Computed values

Within r2SCAN, a Ga atom (bonded to 4 O; 3.56 Å from the defect) at an O vacancy (charge 0; the missing O was bonded to 4 Ga; nearest metals Ga at 2.0 Å, Ga at 2.1 Å, Ga at 2.3 Å, Ga at 2.3 Å and Ga at 3.1 Å) in amorphous form of Ga2O3 (remark: such values missed their lab check; a learned potential made the glass) is found to have a quadrupole interaction constant C_Q of the ⁷¹Ga nucleus of 23.9 MHz and a quadrupolar asymmetry parameter η_Q of 0.35.
A defect pair of a S atom occupying a C lattice site and a vanadium atom occupying a Si lattice site in 4H-silicon carbide (4H polytype, charge +2, spin 1/2, on the quasi-cubic site of C and the quasi-cubic site of Si, about Cs symmetry, nucleus: Si with 4 C at 1.86 to 1.93 Å, 2.67 Å from the atom with the most spin, mean of 2 alike) was studied in HSE06 (remark: the isotropic part lacks core polarization), where its ²⁹Si isotropic hf coupling (A_xx + A_yy + A_zz)/3 equals -29.2 MHz and its ²⁹Si anisotropic HFCC A_aniso (A∥ = A_iso + 2A_aniso) equals -1.32 MHz.
Within HSE06 on r2SCAN+rVV10 geometries, a parallel bilayer of H-WTe2 on GaS in AbbA CaC stacking (sites lettered from the bottom, anions in capitals, strained to a common lattice) (remark: not checked against measurements) is found to have a calculated bandgap energy of 1.41 eV.
acac adsorbed on Al-terminated θ-CuAl2(001) precovered with 8.2 O per nm² (1.83 nm² cell, acac: acetylacetonate) was studied in rev-vdW-DF2 (remark: the surface itself rearranges; the layer rearranges into a lower form than its reference; the layer has a lower arrangement that the search missed; the search may have missed a lower arrangement of the layer), where its net charge of the adsorbed species by Bader analysis equals -2.30 e, its adsorption-induced work function change equals -0.17 eV and its upper end of the adsorbate's harmonic vibrational spectrum equals 3050 cm-1.
An ordered monolayer of the alkyne C14H26 (C-H* + R-C≡CH → C-CH=CHR*, R = dodecyl) on H-saturated diamond(111) with a single H bonded to each surface C atom (molecules packed at 4.56 per nm², 1 to a cell) was studied in optB88-vdW on rev-vdW-DF2 geometries (remark: not checked against measurements), where its average reaction energy per adsorbate (uncoated surface and gas as reference, negative = favourable) equals -2.59 eV.
P_Ge-Va_Ge in zincblende SiGe (ordered compound, not a random alloy, M_tot(q = 0) = 1 μB, M_tot(q = -1) = 0 μB) was studied in HISS (remark: the same atoms are lower as another defect; it has rearranged away from the named sites; a lower electronic state was found; such values missed their lab check), where its E(q = 0, R_eq of q = -1) − E(q = 0, R_eq of q = 0) equals 0.43 eV and its E(q = -1, R_eq of q = 0) − E(q = -1, R_eq of q = -1) equals 0.26 eV.
An O atom (in CH3O3S; bonded to S, and to Ti of the surface; one of 2 alike) of reacted MeSO3H (split into CH3O3S (on Ti) and H (on O)) on hydroxylated (001) surface of anatase TiO2 with 4.7 terminal OH groups per nm² (at a coverage of 0.78/nm²) was studied in PBEsol ΔSCF on r2SCAN+rVV10 geometries (remark: not checked against measurements; the real surface's full reconstruction is left out; other products may be lower), where its O 1s core-electron binding energy (CEBE) shift referenced to O attached to S in an isolated CH3SO3H molecule equals -0.85 eV.
the aqueous [Ag(C2H7NO)(OH)] complex (linear, singlet, ligand bound by 1 amine N, protonated at alcohol O; ligand, in any protonation state: ethanolamine) was studied in ωB97M-V/SMD//B3LYP-D4 with no outer waters, where its energy of the highest occupied molecular orbital equals -9.252 eV, its LUMO energy (may be a diffuse state) equals 0.822 eV, its implicit-solvent free energy of solvation equals -119.9 kJ mol⁻¹ and its total dipole moment equals 12.95 D.
Cleavage along a (111) plane doped with Zn at Ir sites in Ir (iridium) [Fm-3m] (3.91 Zn atoms/nm² (1 per 4 primitive surface cells), charge-neutral supercell, cleaved between atomic layers 2.22 Å apart, Zn on the relaxed cleavage surface) was studied in r2SCAN, where its q_Bader(Zn) equals 0.63 e, its shortest Zn-Ir interatomic distance equals 2.732 Å and its z(Zn) − z(topmost host atom) equals 0.28 Å.
One impact of a neutral 25 eV H atom on rearranged form of amorphous Si3N4 with NH2 and NH (incident along the normal, on a line that passes 1.12 Å from N 4.2 Å below the top and 0.41 Å from Si 5.2 Å below the top, slab at 0 K) was studied in r2SCAN molecular dynamics (remark: one trajectory, not a mean; a learned potential made the glass), where its projectile–H d_min over the whole run equals 1.54 Å, its projectile–N d_min over the whole run equals 0.83 Å, its projectile–Si d_min over the whole run equals 0.78 Å, its max. recoil energy (target Si atoms) equals 1.75 eV, its max. recoil energy (target N atoms) equals 0.45 eV and its max. recoil energy (target H atoms) equals 0.16 eV.
An In atom (bonded to 5 O at 2.08 to 2.28 Å) in indium zinc oxide (amorphous, 1 In per 2 Zn) (quenched structure 6, no defects) was studied in HSE06 on r2SCAN geometries (remark: such values missed their lab check, which had only other elements; a learned potential made the glass), where its C_Q(¹¹⁵In) equals 313 MHz.
Within HSE06 on r2SCAN geometries, an O atom (bonded to 2 Ga and 1 Zn; to 2 Ga and 2 Zn without the defect; 3.43 Å from the defect) at an O vacancy (charge +2; the missing O was bonded to 2 Ga and 1 Zn; nearest metals Zn at 2.1 Å, Ga at 2.1 Å, Ga at 2.5 Å, Ga at 3.1 Å and Ga at 3.7 Å) in gallium zinc oxide (amorphous, 1 Ga per 1 Zn) (remark: such values missed their lab check; a learned potential made the glass; includes a lasting rearrangement of the glass; the sign means little, as η is near 1) is found to have a NQCC C_Q for ¹⁷O of 4.13 MHz.
Hf_Ta in ε-TaN(10-11) (N termination, site depth 3.3 Å) was studied in BEEF-vdW on rescaled rev-vdW-DF2 geometries (remark: the same calculation in rev-vdW-DF2 missed its lab check on pure metals), where its reaction energy ΔE for host + Hf(s) → Hf-substituted host + Ta(s) equals -0.64 eV.
Within r2SCAN, P42/nmc tetragonal ZrO2, Sc on 12.5% of cation sites, compensating O vacancies on 3.12% of O sites (in-plane lattice fixed to the polar phase's (001) plane at +2% biaxial strain, most stable orientation of this phase, one Zr28Sc4O62 special quasirandom structure) (remark: not checked against measurements; the tetragonal cell is distorted, and is tetragonal only on average) is found to have an ε_∞ (mean) of 4.71.
Within HSE06, In on Ga's site next to interstitial F in wurtzite GaN [P63mc] (charge 0, spin 1/2, about C1 symmetry, nucleus: F with 2 Ga at 1.86 to 2.01 Å, part of the defect, 2.19 Å from the atom with the most spin) (remark: this charge is never the stable one; in a test radical the isotropic part was over 25% off the all-electron value) is found to have a Fermi contact hyperfine constant for ¹⁹F of 274 MHz and an axial component b of the fluorine-19 hyperfine interaction (A∥ = a_iso + 2b) of 132 MHz.
Within HSE06, an O vacancy near the interface of amorphous Y2O3 on amorphous SiO2 (0.7 Å into the amorphous Y2O3 from interface 1, total charge 0, reaction: the O vacancy + H2 → 2 H on its cations) (remark: one path at one site in one model; the H2 is bound to the site; not checked against measurements) is found to have an E_a (forward) of 0.06 eV, an activation energy for the reverse reaction, E_a,r of 1.34 eV and a total-energy change from initial to final state of -1.28 eV.
Within r2SCAN + Landauer transport, B impurity at the Σ19 (331)/[1-10] symmetric tilt boundary of fcc Cu (interstitial solute, areal density 0.9 nm⁻²) (remark: this method missed its lab check on pure metals' clean boundaries; may not be converged) is found to have an impurity-induced excess boundary resistance (resistance × area) of 0.001 fΩ m², a RA of 0.256 fΩ m², a mean electron reflectivity of 22.8 % and an area-normalised Landauer conductance, G/A of 0.8922 ×10¹⁵ S/m².
An O atom (bonded to 2 In and 1 Zn at 2.04 to 2.18 Å) in indium zinc oxide (amorphous, 2 In per 1 Zn) (quenched structure 4, no defects) was studied in HSE06 on r2SCAN geometries (remark: such values missed their lab check; a learned potential made the glass), where its NQCC C_Q for ¹⁷O equals 3.95 MHz.
interstitial hydrogen near the interface between Si2N2O and Si(001) (2.7 Å on the Si side of interface 1, coordinated by 1 N at charge +1 and by 1 Si at charge -1) was studied in r2SCAN (remark: one site in one model; one charge is only metastable; its depth differs with its charge; the same calculation in HSE06 missed its lab check), where its +1/0 CTL with respect to the VBM of Si equals 0.89 eV.
Within optB88-vdW//rev-vdW-DF2, Ni(CO) adsorbed on a silicon-terminated NiSi2(111) slab precovered with 15.6 nickel atoms per nm² (1.15 nm² of surface per periodic cell) (remark: the same calculation in rev-vdW-DF2 missed its lab check on clean surfaces) is found to have a reaction energy to form it from solid nickel and gaseous CH4, H2O and H2 of 1.39 eV and a change in E_ads with respect to the pristine surface (positive = less strongly bound) of 0.50 eV.
Within transition-state theory on rev-vdW-DF2//r2SCAN+rVV10, the etch step (*Si)3Si(CH3) + HCl(g) → (*Si)3SiCl + CH4(g) (HCl replacing CH3) on slab of Si(111) in which every first-layer atom is bonded to one CH3 (computational cell spanning 1.15 nm² in the surface plane) (remark: r2SCAN+rVV10 missed its lab check on barriers; a lower path may exist) is found to have a log10 of the reaction rate per free site in s⁻¹ from the gas phase at 1 Torr and 25 °C of -29.8, a log10 of the reaction rate per free site in s⁻¹ from the gas phase at 1 Torr and 250 °C of -15.4, a log10 of the reaction rate per free site in s⁻¹ from the gas phase at 1 Torr and 600 °C of -7.7 and a log10 of the rate constant in s⁻¹ for passage from the adsorbed state through the TS at 25 °C of -22.9.
CF2 adsorbed on bare Au(111) (coverage 0.86 per nm², intact) was studied in r2SCAN+rVV10 (remark: the real surface's reconstruction is left out), where its d_min(C_ads-Au_surf) equals 2.13 Å and its largest change in C-F bond length on adsorption equals 0.027 Å.
Within r2SCAN, W_i in monoclinic hafnia [P21/c] (total magnetic moment 0 μB for q = +6 and 1 μB for q = +5) (remark: an unsure charge correction) is found to have a total mass-weighted distortion ΔQ (+6/+5) of 2.14 amu^½ Å and a largest shift in atomic position between the relaxed +6 and +5 charge states of 0.11 Å.
Within r2SCAN+rVV10, the reaction HBr(g) → HBr(surface, split or whole) on initially adsorbate-free monoclinic ZrO2(001) (restructured, HBr uptake of 2.8 molecules nm⁻²) (simulation cell with a 1.07 nm² cross-section parallel to the surface) (remark: not checked against measurements; a rebuilt layer, which a real surface needn't reach) is found to have a coverage-averaged reaction energy, 0 → this coverage of -2.19 eV and a mean differential reaction energy over the coverage step from 0.9 per nm² to this coverage of -1.84 eV.
H3PO4-assisted hydrolysis of the Si–O bond in SiF3-OZr(OH)3 (zirconium silicate cluster model) in aqueous solution (associative attack at 1 molar etchant, with 3 more water molecules included explicitly) was studied in PBE0-D3(BJ)/SMD//B3LYP-D4 (remark: this method missed its lab check; includes the metal's uptake of water; the metal may hold too few waters; forms with a further bridge, which can be much lower, were left out), where its reactant-complex free energy at 25 °C, referenced to the free reactants equals -36.0 kJ mol⁻¹, its Gibbs free energy of the first transition state (Si-O bond formation and 2 H transfers) relative to the separated reactants at 25 °C equals -9.1 kJ mol⁻¹, its relative free energy ΔG of the adduct IM1 at 25 °C (separated reactants taken as zero) equals -33.4 kJ mol⁻¹, its Gibbs energy ΔG of transition state 2 (transfer of hydrogen) relative to the infinitely separated reactants at 25 °C equals -18.1 kJ mol⁻¹, its free energy of intermediate 2 (an adduct) with respect to the isolated reactants at 25 °C equals -19.6 kJ mol⁻¹ and its G(TS3, Si-O breaking) − ΣG(isolated reactants) at 25 °C equals 4.8 kJ mol⁻¹.
Within rev-vdW-DF2, the band of the rock of CH3 bonded to O (2 modes per cell) at the reacting site after the step MeOH → OMe* + H* (MeOH dissociates at a bond to H) on Ru(0001), with a quarter layer of O in hcp hollows (2×2) (1.0 nm² cell) (remark: not checked against measurements; the product may have lower forms) is found to have an infrared intensity I_⊥ (per cell, field perpendicular to the surface plane) of 0.1 km/mol.
the reaction Cu(Me-amd)* + H* → Cu* + HMe-amd* on Al/Cu-terminated η2-CuAl(001) (axes b < c < a) (HMe-amd: N,N'-dimethylacetamidine, Me-amd: N,N'-dimethylacetamidinate) was studied in rev-vdW-DF2 (remark: this method puts whole depositions too far uphill), where its energy of reaction with all species adsorbed separately equals 0.13 eV.
a substrate-free ZrO2 film with a thickness of 6 cation layers, cut parallel to the (100) plane of the polar Pca21 crystal (polarization along c, 1×2 supercell of 51 Å², unpassivated, 1 Al on Zr sites and 1 F on O sites, dopants in the first subsurface cation layer) was studied in r2SCAN+rVV10 (remark: not checked against measurements), where its solution energy per aluminum atom, corundum and HF in, monoclinic ZrO2 and H2O out equals -0.664 eV per Al and its change in vacuum-level offset upon doping (face nearer the dopants minus far face) equals 0.33 eV.
C_S-Va_S in molybdenite (molybdenum disulphide) [P63/mmc] (2H polytype, at the measured lattice, charge 0, C3v symmetry, local vibrational mode: the 2nd highest of 2) was studied in PBEsol, where its wave number within the harmonic approximation equals 533 cm-1.
Cr_Sn in rutile tin dioxide (neutral defect with 2 unpaired electrons, concentration 1 × 10²⁰ cm⁻³, directionally averaged) was studied in HSE06 (partly with r2SCAN force constants) + T-matrix and Boltzmann transport (remark: the same calculation in r2SCAN missed its lab check; leaves out scattering by the defect's spin or reorientation), where its phonon thermal conductivity k_ph at 300 K for a Casimir length of 20 nm equals 10.9 W/(m K), its phonon thermal conductivity k_ph at 300 K for a Casimir length of 100 nm equals 20.2 W/(m K) and its phonon thermal conductivity k_ph at 300 K for a Casimir length of 1000 nm equals 31.7 W/(m K).
an excess helium atom in a-TaN (in one cell, at the most stable site, with nearby atoms N 2.38, N 2.52, N 2.53, N 2.58, Ta 2.64, N 2.67, N 2.70, Ta 2.77, Ta 2.87, Ta 3.02, Ta 3.12, Ta 3.12, Ta 3.18, Ta 3.35, Ta 3.36 Å away, without zero-point energy) was studied in r2SCAN (remark: not checked against measurements; a learned potential made the glass), where its solution energy at the most stable site per atom, from He gas equals 0.67 eV.
Within transition-state theory with Eckart tunneling on r2SCAN-D4//ωB97X-D3(BJ), the gas-phase protolysis TaH2Cp2I + HI → TaHCp2I2 + H2 (remark: the same calculation in ωB97M-V missed its lab check on rates) is found to have a log10 of the high-pressure-limit rate constant (cm³ molecule⁻¹ s⁻¹) at 100 °C of -16.6, a log10 of the high-pressure-limit rate constant (cm³ molecule⁻¹ s⁻¹) at 200 °C of -15.8, a log10 of the high-pressure-limit rate constant (cm³ molecule⁻¹ s⁻¹) at 300 °C of -15.3 and a log10 of the high-pressure-limit rate constant (cm³ molecule⁻¹ s⁻¹) at 400 °C of -14.9.